First-principles data

monoclinic hafnium(IV) oxide (space group P21/c), H interstitial defect next to substitutional Si on the Hf site, net spin 0 μB at charge +1 and 1 μB at charge 0 by DFT-HSE06 (remark: one charge is never the lowest (negative U); one vibration describes it poorly; such values missed their lab check) -> Huang–Rhys factor in charge state +1, starting from the geometry of charge state 0 53, effective phonon frequency ħΩ for charge state +1 in the +1/0 configuration coordinate diagram 54 meV, effective phonon frequency ħΩ for charge state 0 in the +1/0 configuration coordinate diagram 30 meV
•Ga≡N3 defect near the interface of SiO2 on polar-face Al0.25Ga0.75N, 0.6 Å into the Al0.25Ga0.75N from interface 1, the metal face, (0001), of Al0.25Ga0.75N against SiO2, total charge 0, reaction: among the atoms of Ga• + H2S, a step that breaks Ga-O and S-H and forms Al-S, Ga-O and O-H by r²SCAN+rVV10 (remark: one path at one site in one model; a more direct path may be much lower; not checked against measurements) -> transition-state energy relative to the isolated neutral dangling bond and gas-phase H2S 0.36 eV
4H-carborundum, substitutional Ti on the Si site next to a Si-on-C antisite defect, 4H polytype, charge -1, spin 1/2, on the quasi-cubic site of C and the quasi-cubic site of Si, about Cs symmetry, nucleus: Ti with 4 C at 1.98 to 2.36 Å and 3 Si at 2.35 to 2.64 Å, part of the defect and with the most spin by DD-PBE0 on HSE06 geometries (remark: transition-metal guests' couplings missed their lab check; much of the isotropic part may be the PAW potential's error; the orbital term is left out, and may be large) -> isotropic part of the ⁴⁷Ti hyperfine tensor 18.4 MHz
polar orthorhombic zirconium(IV) oxide, substitutional Hf on the Zr site by DFT-r2SCAN (remark: this charge state isn't settled) -> Bader charge of the Hf atom in charge state +2 2.71 e
a Ga vacancy with added 3 H near the interface of amorphous SiO2 on amorphous InGaZnO4, 2.6 Å into the amorphous InGaZnO4 from interface 1 by DFT-r2SCAN (remark: one site in one model; a metastable level in HSE06; the glass itself may hold the carrier; the passivant doesn't stay bonded at the defect; includes a wider rearrangement of the stack; an unsure charge correction; the same calculation in HSE06 missed its lab check) -> +5/+4 trap level above the valence band edge of amorphous InGaZnO4 0.38 eV
CH3 on CO-precovered Mo(321) (9.0 CO/nm²), 1.11 nm² cell by RPBE//rev-vdW-DF2 (remark: the same calculation in rev-vdW-DF2 missed its lab check on clean surfaces; the layer has a lower arrangement that the search missed; the search may have missed a lower arrangement of the layer) -> adsorption energy, with more negative values meaning stronger binding -1.42 eV
dried amorphous SiO2 substrate with exposed, strained silicon sites and 1.4 × 10¹⁴ free OH groups per cm², Hf atom (bonded to 10 C and 2 Cl, and to O of the surface) of intact adsorbed HfCp2Cl2, coverage 0.69 per nm² by PBEsol ΔSCF on r²SCAN+rVV10 geometries (remark: not checked against measurements; one small patch, and a learned potential made the glass; the surface is metastable, as it has a lower form; less sure for a transition metal in a compound) -> core-level Hf 4f7/2 binding-energy shift (relative to Hf bonded to 2 Cl and 10 C in gaseous HfCp2Cl2) 0.80 eV
single-layer H-WTe2 atop a polar single layer of α-In2Se3-structured Ga2S3, 1×1 on 1×1 cells, the polar layer strained to fit, the polar layer's dipole away from H-WTe2, which lies on its sixfold side by HSE06 on r²SCAN+rVV10 geometries (remark: not checked against measurements) -> E_VBM(K) − E_vac (top side) -5.011 eV, fraction of the VBM probability density in layer 1 from the bottom 1 %, fraction of the VBM probability density in layer 2 from the bottom 99 %, CBM at M vs. vacuum (top surface) -4.594 eV, share of the CBM partial charge density in layer 1 from the bottom 97 %, share of the CBM partial charge density in layer 2 from the bottom 3 %
bare p(2×2)-reconstructed Si0.5Ge0.5(100) with buckled dimers, etch step (*Ge)2(*SiF)GeF → (*Ge)2GeF2 + *Si (F moving from its neighbour; once the site has reacted with 1 F2), 1.22 nm² cell by rev-vdW-DF2//r²SCAN+rVV10 (remark: r2SCAN+rVV10 missed its lab check on barriers; one random arrangement of the alloy) -> reaction barrier height 2.19 eV, Ea,rev 0.06 eV
gas-phase dissociation P(NEtMe)2(OH) → P(NEtMe)2 + OH by ωB97M-V//ωB97X-D3(BJ) (remark: not checked against measurements) -> energy required to break the bond at T = 0 K 4.19 eV
Ti on Zr's site in a stack of orthorhombic Hf0.5Zr0.5O2 between TiN(111) electrodes with 5.6 more O per nm², 3.0 Å from the electrode's outer plane at interface 2, at a site bonded to 6 O, 6.3×10¹³ per cm² by DFT-PBEsol (remark: one site in one model; the oxide holds a little charge at the Fermi level; only its sign was checked against measurements) -> electron injection barrier shift (positive = EWF increase) 0.04 eV
indium gallium oxide (amorphous, 2 In per 1 Ga), O atom (bonded to 3 In; 3.75 Å from the defect) at interstitial H (charge -1; as a hydroxyl; nearest metals Ga at 2.4 Å, In at 2.5 Å, In at 2.7 Å, In at 2.9 Å and In at 3.0 Å) by HSE06 on r²SCAN geometries (remark: such values missed their lab check; a learned potential made the glass; the structure isn't a minimum in HSE06; it may ionize in a larger cell; metals trap two of the electrons, and in HSE06 such forms are almost never as stable as charge +1) -> ¹⁷O C_Q 5.85 MHz
Ge(100)(2×1) with two F atoms per dimer (one on each Ge), etch step (*Ge)2(*GeF)GeF + H2O(g) → (*Ge)2(*GeF)Ge(OH) + HF(g) (H2O replacing F), 1.28 nm² cell by transition-state theory on HSE06-D3(BJ)//r²SCAN+rVV10 (remark: r2SCAN+rVV10 missed its lab check on barriers) -> log10 of the forward rate per vacant site (s⁻¹) from the gas at a reactant partial pressure of 1 Torr and 25 °C -0.8, log10 of the forward rate per vacant site (s⁻¹) from the gas at a reactant partial pressure of 1 Torr and 250 °C 0.3, log10 of the forward rate per vacant site (s⁻¹) from the gas at a reactant partial pressure of 1 Torr and 600 °C 1.0, base-10 logarithm of the first-order rate constant in s⁻¹ for reaction of the adsorbed reactant at 25 °C -0.2, base-10 logarithm of the first-order rate constant in s⁻¹ for reaction of the adsorbed reactant at 250 °C 5.0, base-10 logarithm of the first-order rate constant in s⁻¹ for reaction of the adsorbed reactant at 600 °C 7.6
α-quartz GeO2 (space group P3121), interstitial Ar by DD-RSH-CAM (remark: the guest may have taken a host atom's site) -> nearest-neighbor Ar-Ge distance (charge state +2) 2.95 Å
V_O–2F complex near the a-SiO2/monolayer MoS2 interface, 1.8 Å into the amorphous SiO2 from interface 1 by HISS (remark: one site in one model; not checked against measurements) -> passivation reaction energy (negative = exothermic) with F2 molecules as the reservoir, EF at mid-gap of monolayer MoS2 -10.56 eV, passivation reaction energy (negative if exothermic) from 2 HF, releasing H2 (Fermi level at mid-gap of monolayer MoS2) -4.48 eV
ruthenium monoaluminide (RuAl) (space group Pm-3m), Br interstitial defect, under 1 bar each of HBr and H2, if no compound forms by r²SCAN+rVV10 on rescaled r²SCAN geometries (remark: not checked against measurements; the small cell strains the interstitial, raising its energy) -> log10 of the equilibrium concentration of dissolved Br in atoms per host atom at 100 °C -105.5, log10 of the equilibrium concentration of dissolved Br in atoms per host atom at 400 °C -60.9, log10 of the equilibrium concentration of dissolved Br in atoms per host atom at 800 °C -40.2
dipalladium silicide (Pd2Si) (space group P-62m), vacancy-assisted Mn migration, on Pd's site, paired with a vacancy of Pd by RPBE on r²SCAN geometries (remark: not checked against measurements) -> vacancy–solute binding energy, positive for attraction 0.02 eV
an extra Ir atom in amorphous Si2N2O, Fermi level at mid-gap by HSE06 on r²SCAN geometries (remark: not checked against measurements; a learned potential made the glass; no lower charge was tried; the guest binds to a flaw of the glass in some cells) -> thermodynamically stable charge state -1 e
reaction SiH3Cl* → SiH3* + Cl* on Si-terminated CoSi2(111) precovered with 3.6 CO per nm², 1.12 nm² cell by optB88-vdW//rev-vdW-DF2 (remark: not checked against measurements) -> reaction energy with each species adsorbed separately -0.31 eV
polar orthorhombic (Pca21) HfO2 with La on 6.25% of the cation sites and compensating vacancies on 1.56% of the O sites, clamped to the polar phase's (111) plane at +3% biaxial strain, in its own lowest orientation, one quasi-random Hf30La2O63 cell by HSE06 on r²SCAN+rVV10 geometries (remark: not checked against measurements) -> calculated band-gap energy (counting any defect levels) 5.1 eV
In2O3 in the amorphous state, O atom (bonded to 4 In; 2.48 Å from the defect) at an O vacancy (charge +2; the missing O was bonded to 3 In; nearest metals In at 2.1 Å, In at 2.2 Å, In at 2.5 Å, In at 3.4 Å and In at 3.8 Å) by LAK on r²SCAN geometries (remark: such values missed their lab check; a learned potential made the glass) -> ¹⁷O C_Q 3.03 MHz
N-on-O substitutional defect near the amorphous HfO2/amorphous InGa3Zn2O8 heterointerface, 2.3 Å into the amorphous InGa3Zn2O8 from interface 1 by HISS (remark: one site in one model; a metastable level in HSE06; includes a wider rearrangement of the stack; the same calculation in HSE06 missed its lab check) -> +2/+1 trap level above the valence band edge of amorphous InGa3Zn2O8 2.67 eV
gallium zinc oxide (amorphous, 5 Ga per 1 Zn), O atom (bonded to 3 Ga; 3.54 Å from the defect) at an O vacancy with one H 2.1 Å away (charge -1; as H on metal; the missing O was bonded to 3 Ga; the metals nearest to the vacant site are Ga at 1.5 Å, Ga at 1.6 Å, Ga at 2.1 Å, Ga at 3.2 Å and Zn at 3.3 Å) by DFT-r2SCAN (remark: such values missed their lab check; a learned potential made the glass; metals trap two of the electrons) -> ¹⁷O C_Q 5.56 MHz, electric field gradient asymmetry parameter 0.45
AlMo3 (space group Pm-3n), unsupported Ø 0.97 nm nanowire with [100] axial orientation, made, 24 atoms per repeat, as Al6Mo18 by PBEsol on rescaled r²SCAN geometries (remark: functionals differ widely on its moments) -> maximum magnetic moment per atomic site 0.23 μB, minimum local magnetic moment (negative if antiparallel to the largest) -0.03 μB, sum of local magnetic moments per 24-atom cell 1.11 μB
a single Rh adatom at a B step (with a triangular microfacet) of Ag(111) by r²SCAN+rVV10 (remark: this method missed its lab check on metal adatoms; one such structure, met by chance) -> adsorption energy of the atom from vacuum, after it has incorporated into or reconstructed the surface -4.399 eV
alpha-Al2O3 (space group R-3c), Ca on Al's site next to Cl on O's site, charge +2, spin 1, about C1 symmetry, nucleus: O with 3 Al at 1.85 to 1.93 Å, 1 Ca at 2.09 Å and 1 O at 2.11 Å, 2.11 Å from the atom with the most spin by PBEsol on HSE06 geometries -> isotropic ¹⁷O HFCC -27.6 MHz, anisotropic ¹⁷O hyperfine coupling constant b (A∥ = a + 2b) -26.9 MHz, nuclear quadrupole coupling constant of ¹⁷O -4.27 MHz, Voronoi spin population of the atom 0.331 electrons
cubic yttrium sesquioxide (space group Ia-3), substitutional Hf on the Y site next to substitutional Ca on the Y site, in its lowest form at each charge by DFT-HSE06 (remark: the supercell may bias an open shell's anisotropy; not checked against measurements) -> min. slope of formation energy vs. (001) biaxial tensile strain across orientational variants of the defect, q = +1, EF = VBM 27 meV/%, (dE_f/dε_∥)_max over orientations, (001) biaxial strain, tension positive, q = +1, EF = E_VBM 52 meV/%, rate of change of the formation energy with uniaxial-stress tensile strain along [110], q = +1, Fermi energy at the valence band edge, lowest value over orientations -4 meV/%, formation energy change per unit tensile strain under [110] uniaxial stress, highest value over orientations, q = +1, EF at the valence band maximum 46 meV/%
amorphous InGaZnO_x (In/Ga/Zn molar ratio 1/3/6), Zn atom (bonded to 4 O; 3.53 Å from the defect) at an O vacancy holding one H (charge +1; as H on metal; the missing O was bonded to 2 Ga and 2 Zn; nearest metals Zn at 1.8 Å, Ga at 1.9 Å, Ga at 2.4 Å, Zn at 2.4 Å and Ga at 3.5 Å) by DFT-r2SCAN (remark: not checked against measurements; a learned potential made the glass; without the cell's charged background, about 0.2 eV higher per unit of positive charge; with the core hole its sign may differ) -> initial-state Zn 1s core-level binding energy shift relative to the Zn average in the defect-free film 0.33 eV, initial-state chemical shift of the Zn 1s XPS binding energy from the same atom's defect-free value -0.02 eV
Si(100)-(2×1) with the dangling bond of every dimer atom saturated by one F, S atom (in F4S, which has no bond to the surface; bonded to 4 F) of reacted SF6 (split into F4S (with no bond to the surface) and 2 × F (on Si)), coverage 0.85 per nm² by r²SCAN ΔSCF on r²SCAN+rVV10 geometries (remark: its lab check passed, but had no case like this; other products may be lower; less sure, as electrons probably drifted into a level that the hole pulls down; a charge-transfer final state, so the main line may lie higher) -> BE(S 2p3/2) relative to E_vac of the surface prior to adsorption (single-line experimental calibration) 175.50 eV
rutile MgF2 (space group P42/mnm), Ir on Mg's site by r²SCAN with HSE06 band edges (remark: spin-orbit coupling matters here, and is left out; less sure for a partly filled d or f shell; an unsure finite-size correction; the host's gap may be too narrow) -> transition level ε(+/2+) measured from the VBM 1.76 eV, transition level ε(+/2+) measured down from the CBM 7.71 eV
layered hexagonal GaN alloyed with Ca and Si (8.33% and 8.33% of the cation sublattice, respectively), flat layers imposed, clamped to the wurtzite phase's (0001) plane at 0% biaxial strain, one quasi-random Ga40Ca4Si4N48 cell by DFT (LDA) (remark: not checked against measurements) -> ΔE relative to the wurtzite film 536.4 meV per formula unit
Ru (space group P63/mmc), free-standing 0.68 nm thick (11-20) film, 5 atomic layers, with 5 N atoms/nm² adsorbed in an ordered layer on the top face, 300 K, current along [0001] by RPBE on rescaled r²SCAN geometries (remark: not checked against measurements; functionals differ widely on its moments) -> conductance per unit width in the ballistic limit (Fermi energy shifted by -0.2 eV) 9.10 G₀/nm, conductance per unit width in the ballistic limit (Fermi energy shifted by -0.1 eV) 8.75 G₀/nm, conductance per unit width in the ballistic limit (Fermi energy shifted by +0.1 eV) 8.62 G₀/nm, conductance per unit width in the ballistic limit (Fermi energy shifted by +0.2 eV) 8.14 G₀/nm